[ωB97X-D3(BJ)] gaseous MgI2⁺, doublet, cation of: magnesium diiodide: net Hirshfeld charge on the Mg atom = 0.85 e, Hirshfeld charge on each I atom = 0.08 e, Hirshfeld ρ_s(Mg) = 0.00, Hirshfeld spin population per I atom = 0.50
[ωB97X-D3(BJ)] gaseous MgEt(NH2)⁺, doublet, cation of: amido(ethyl)magnesium: net Hirshfeld charge on the Mg atom = 0.85 e, q_Hirshfeld(Et) = 0.40 e, Hirshfeld charge on the NH2 ligand = -0.26 e, Hirshfeld ρ_s(Mg) = 0.12, Hirshfeld spin density on the ethyl group = 0.86, amido ligand spin population (Hirshfeld) = 0.02
[ωB97X-D3(BJ)] gaseous Mg(NH2)⁺, singlet, cation of: amidomagnesium: net Hirshfeld charge on the Mg atom = 1.21 e, Hirshfeld charge on the NH2 ligand = -0.21 e
[ωB97X-D3(BJ)] gaseous MgCl(NHtBu)⁻, doublet, anion of: (tert-butylamido)chloromagnesium: net Hirshfeld charge on the Mg atom = 0.02 e, net Hirshfeld charge on the Cl atom = -0.49 e, Hirshfeld charge on the tert-butylamido ligand = -0.53 e, Hirshfeld ρ_s(Mg) = 0.88, Hirshfeld ρ_s(Cl) = 0.05, Hirshfeld spin population on the tert-butylamido ligand = 0.07
[ωB97X-D3(BJ)] gaseous MgH(tBu), name: (tert-butyl)hydridomagnesium: net Hirshfeld charge on the Mg atom = 0.57 e, Hirshfeld atomic charge of the terminal H on the Mg centre = -0.26 e, Hirshfeld charge on the tert-butyl group = -0.31 e
[ωB97X-D3(BJ)] gaseous MgCl(NH2), name: amidochloromagnesium: net Hirshfeld charge on the Mg atom = 0.71 e, net Hirshfeld charge on the Cl atom = -0.37 e, Hirshfeld charge on the NH2 ligand = -0.34 e
[ωB97X-D3(BJ)] gaseous MgCl(SMe), name: chloro(methanethiolato)magnesium: net Hirshfeld charge on the Mg atom = 0.66 e, net Hirshfeld charge on the Cl atom = -0.37 e, Hirshfeld charge on the methanethiolato ligand = -0.29 e
[ωB97X-D3(BJ)] gaseous MgEt(OH)⁻, doublet, anion of: ethyl(hydroxo)magnesium: net Hirshfeld charge on the Mg atom = 0.01 e, q_Hirshfeld(Et) = -0.52 e, Hirshfeld partial charge of the OH fragment = -0.49 e, Hirshfeld ρ_s(Mg) = 0.79, Hirshfeld spin density on the ethyl group = 0.15, Hirshfeld spin on the coordinated OH group = 0.06